HgTe3Zn2 (space group P1, no. 1) (-1.2% axial strain in the [001] direction) was studied in r²SCAN, where its energy relative to the unstrained cell equals 0.764 meV/atom and its uniaxial stress, positive in tension equals -0.731 GPa.
Within PET-OMat-S+D3(BJ) (machine-learned potential), Au2F12Mg (space group P-4m2, no. 115) is found to have a volume of 15.7 Å³ per atom.